First-principles data

bare amorphous InGaZnO4, surface O atom (bonded to Ga, Zn and In, and to Ga of the adsorbate; 1.8 Å below the adsorbate-free surface's top heavy atom) beside reacted GaMe3 (split into C2H6Ga (on O) and CH3 (on Ga)), coverage 0.86 per nm²
functional: PBEsol ΔSCF on r2SCAN+rVV10 geometries
remark: its lab check passed, but had no case like this; one small patch, and a learned potential made the glass; other products may be lower
core-level O 1s binding energy (from the vacuum level of the adsorbate-free surface, calibrated to one measured line): 536.71 eV
core-level O 1s binding-energy shift (relative to the substrate's own line): 0.62 eV

amorphous SiO2 of low density, reaction Si-O + H2O → Si-OH + H-O of one molecule with one Si-O bond, at one 1.63 Å bond picked for a low transition state, with the attacked Si bonded to 4 O, and the leaving O to 2 Si at an angle of 125° to the bond
functional: r2SCAN+rVV10
remark: this method missed its lab check on reaction energies; the glass is a bond-switching model
reaction energy (from the free gas and the empty glass, negative if favourable): -0.32 eV

Si, substitutional Rh atom, energetically preferred configuration in each charge state
functional: HSE06
remark: the spin is unsure
change in formation energy at a hydrostatic volume change of -1.5% (charge -1, Fermi level at the valence band top): -56 meV
change in formation energy at a hydrostatic volume change of +1.5% (charge -1, Fermi level at the valence band top): 51 meV
change in formation energy at -2% biaxial strain in the (001) plane in the most favourable orientation (charge -1, Fermi level at the valence band top): -415 meV
change in formation energy at +2% biaxial strain in the (001) plane in the most favourable orientation (charge -1, Fermi level at the valence band top): -252 meV
change in formation energy at -1% strain under uniaxial stress along [110] in the most favourable orientation (charge -1, Fermi level at the valence band top): -152 meV
change in formation energy at +1% strain under uniaxial stress along [110] in the most favourable orientation (charge -1, Fermi level at the valence band top): -149 meV

the third transition state in the aqueous cleavage of the B-N bond of B(OH)2-NHBH2 (a cluster model of boron nitride) by HF2⁻, 3 further explicit waters, etchant at 1 mol/L, associative path; at this point: B-N breaks
functional: ωB97M-V/SMD//B3LYP-D4
B-N Wiberg bond order (bond to the leaving group): 0.36
intrinsic atomic orbital charge on the central B: 0.96 e
intrinsic atomic orbital charge on the leaving N: -0.78 e

hydroxylated monoclinic HfO2(-111) with terminal and bridging OH densities of 2.3 and 2.3 nm⁻² respectively, band of the O-H stretch of hydrogen-bonded OH bonded to two Hf (2 modes per cell) at the reacting site before the step O-H* + MoO2Cl2 → O-MoO2Cl* + HCl, 1.3 nm² per periodic cell
functional: r2SCAN+rVV10
remark: such values missed their lab check in r2SCAN+rVV10; rough for a hydrogen-bonded group
anharmonic wavenumber (Morse estimate): 2811 cm-1

removal of one bromine atom from an isolated SOBr molecule to leave SO
functional: r2SCAN-D4//ωB97X-D3(BJ)
remark: not checked against measurements
bond dissociation energy at 0 K: 1.96 eV

fluorinated anatase TiO2(101), with 10.3 F per nm², 1.16 nm² slab cell
functional: HSE06-D3(BJ)//r2SCAN+rVV10
highest occupied level of the slab (relative to vacuum): -10.48 eV
lowest unoccupied level of the slab (relative to vacuum): -6.35 eV

a-Al2O3 (7.2 OH/nm²), reaction AlMe3 → AlMe2* + Me* (AlMe3 = trimethylaluminium) at a full inhibitor layer of bis(dimethylamino)dimethylsilane (bound by SiMe2(NMe2)2 + H* → SiC4H12N* + C2H7N; 1.8 per nm²), less one molecule per cell,, 1.11 nm² supercell, gas pressure 10 Pa
functional: transition-state theory on optB88-vdW//r2SCAN+rVV10
remark: not checked against measurements; one patch of a glass that a learned potential made; the slab has a lower form; with estimated vibrations
log10 of the rate constant of the reaction from the adsorbed state in s⁻¹ (250 °C): 8.7

splitting of chemisorbed HF into fluorine and hydrogen adatoms on Mo(110) pre-covered by fluorine at 7.1 atoms/nm², slab cell with a surface area of 1.12 nm²
functional: r2SCAN+rVV10//rev-vdW-DF2
remark: the same calculation in rev-vdW-DF2 missed its lab check on clean surfaces' barriers; any barrier to entering the layer is left out
energy of the transition state relative to the gas-phase reactant: -0.02 eV

gas-phase reaction TeMe(OH) → TeMe + OH
functional: a collision-limit estimate on CCSD(T)//PBE0-D3(BJ)
remark: not checked against measurements; spin-orbit coupling is treated only roughly
log10 of an upper bound on the high-pressure rate constant in s⁻¹ (200 °C): -11.6
log10 of an upper bound on the high-pressure rate constant in s⁻¹ (300 °C): -6.6
log10 of an upper bound on the high-pressure rate constant in s⁻¹ (400 °C): -3.2

Ta in hcp Ru at the symmetric tilt grain boundary with boundary plane (11-21) and rotation axis [1-100], optimal segregation site, A = 0.84 nm² per solute atom
functional: r2SCAN
shortest Ta-Ru distance from the solute: 2.59 Å
Bader charge of the Ta solute: 1.40 e
Voronoi volume of the Ta solute: 14.3 Å³

beta-MoSi2, interstitial Al atom
functional: HSE06
remark: a further charge may be stable; a lower state may be missing; this method missed its lab check
lowest stable charge: 0.00 e

amorphous mixed oxide of indium, gallium and zinc in the atomic proportions 3:1:2, O atom (bonded to 2 In, 1 Ga and 1 Zn at 1.85 to 2.31 Å), quenched, defect-free, sample ID 2
functional: HSE06 on r2SCAN geometries
remark: such values missed their lab check; a learned potential made the glass
quadrupole coupling C_Q of ¹⁷O: 2.56 MHz

4H-SiC, interstitial Ta atom, 4H polytype, charge +3, atom: Ta with 6 C at 1.93 to 2.64 Å and 5 Si at 2.27 to 2.50 Å, part of the defect
functional: r2SCAN
Bader charge of Ta (ground state): 1.29 e

transfer of one hydrogen atom from SiH4* to the surface, leaving SiH3*, on Co/Si-terminated CoSi(100) at an initial coverage of 20.5 Co* per nm², slab cell with a surface area of 1.17 nm²
functional: rev-vdW-DF2
remark: this method missed its lab check on clean surfaces' barriers; the barrier may be too low, as DFT didn't follow the whole path; the clean surface's value is doubtful
energy of the transition state less that on the clean surface, both relative to the gas: -0.71 eV

first transition state in the aqueous cleavage of the Ge-Ge bond of Ge(OGeH3)3-GeH3 (a cluster model of germanium under its native oxide) by water, 3 further explicit waters, in pure water, associative path; at this point: Ge-O forms and 2 H transfers
functional: B3LYP-D4/C-PCM
Ge-Ge distance (bond to the leaving group): 2.441 Å
magnitude of the imaginary frequency: 741 cm-1
Ge-O distance (forming bond): 2.019 Å
angle between the forming bond and the bond to the leaving group: 92 degrees

β-Si3N4(0001) surface with OH and NH densities of 6.0 and 6.0 nm⁻², respectively, reaction BuSH → SBu* + H* (by S-H scission, opening one of the surface's Si-N bonds; BuSH = butanethiol), in-plane cell area 1.50 nm²
functional: optB88-vdW//r2SCAN+rVV10
remark: r2SCAN+rVV10 missed its lab check on barriers; a higher saddle may lie on the way; a lower path may exist; the slab has a lower form
activation barrier (from the adsorbed state): 2.41 eV
transition-state energy (relative to the separated reactants): 1.70 eV

bare Ru(0001) versus methylated amorphous SiO2 (a model of SiOCH), with 2.8 Si-CH3 and 1.4 OH per nm², initial uptake of RuO4 after the inhibitor hexafluoroacetylacetone (enol) (100 Pa; a layer with a one-molecule gap in each cell wherever it stays), precursor at 10 Pa
functional: transition-state theory on rev-vdW-DF2//r2SCAN+rVV10 (no better than guessing on published processes)
remark: this method missed its lab check on sticking probabilities; first steps on ideal surfaces, not a film's selectivity; one patch of a glass that a learned potential made; the slab may have a lower form; this approach missed its lab check on selectivity; uptake on Ru(0001) may be too high; uptake on SiOCH may be too low
log10 of the uptake rate on Ru(0001) over that on SiOCH (150 °C): 13.8
log10 of the uptake rate on Ru(0001) over that on SiOCH (250 °C): 11.9
log10 of the uptake rate on Ru(0001) over that on SiOCH (350 °C): 10.6

bare C54-TiSi2(001), etch step CF4(g) → CF3 (on 1 Si and 1 Ti) + F (on 1 Ti) (CF4 breaking its C-F bond), 1.57 nm² slab cell
functional: r2SCAN+rVV10
remark: the surface is metastable, as it has a lower form
zero-point correction to the adsorption energy before reaction: 0.01 eV
zero-point correction to the reaction energy (from the separated reactants to the product): -0.05 eV

gaseous IrF2, name: iridium difluoride
functional: B2GP-PLYP-D3(BJ)//ωB97X-D3(BJ)
remark: the doublet is spin-contaminated, so the true gap may differ much
electronic energy of the doublet relative to the quartet: 0.36 eV

monoclinic ZrO2 (space group P21/c), Cl on O's site next to N on O's site, in its lowest form at each charge
functional: DD-r2SCAN
remark: the supercell may bias an open shell's anisotropy; unreliable, as a carrier is only weakly bound; not checked against measurements
slope of the formation energy with tensile biaxial strain in the (001) plane (charge -1, Fermi level at the valence band top): -292 meV/%
slope of the formation energy with tensile strain under uniaxial stress along [100] (charge -1, Fermi level at the valence band top): -63 meV/%

the gas-phase ion-pair formation e⁻ + HCNH → NH⁻ + CH⁺ + e⁻, parent molecule: iminomethyl radical
functional: CCSD(T)//ωB97X-D3(BJ)
remark: not checked against measurements
thermochemical threshold energy at 0 K: 17.18 eV

zinc blende Al0.67Sc0.33N with Y on 16.7% of the cation sites, stress-free, one quasi-random Al24Sc16Y8N48 cell
functional: r2SCAN+rVV10
effective coordination number of N: 3.7
mean bond length of N: 2.001 Å

gas-phase oxidative addition Ru(cymene) + SiH4 → RuH(cymene)(SiH3), cymene: p-cymene
functional: ωB97X-V
Hirshfeld charge on the Ru in the first reactant: 0.19 e